DFT results

Formula; Space group; Method; Result
Ni2MoSi3; Pmc21; r2SCAN meta-GGA; ρλ product along the least favorable axis 96.5 ×10⁻¹⁶ Ω m²
Ga5MnHf; P4/mmm; r2SCAN meta-GGA; ρλ product along the least favorable axis 31.2 ×10⁻¹⁶ Ω m²
FeY2Si2; Immm; r2SCAN meta-GGA; ρλ product along the least favorable axis 56.6 ×10⁻¹⁶ Ω m²
ZnAu2Cu6; C2/m; r2SCAN meta-GGA; ρλ product along the least favorable axis 12.6 ×10⁻¹⁶ Ω m²
MoNb6Ti2; P-1; r2SCAN meta-GGA; ρλ product along the least favorable axis 9.42 ×10⁻¹⁶ Ω m²
In3ZnY2; Fmmm; r2SCAN meta-GGA; ρλ product along the least favorable axis 19.9 ×10⁻¹⁶ Ω m²
Y2Mg17; R-3m; r2SCAN meta-GGA; ρλ product along the least favorable axis 26.8 ×10⁻¹⁶ Ω m²
Cu2PdSc6; Immm; r2SCAN meta-GGA; "ρλ product along the least favorable axis 29.8 ×10⁻¹⁶ Ω m²; charge-current spin polarization P_j 3 %"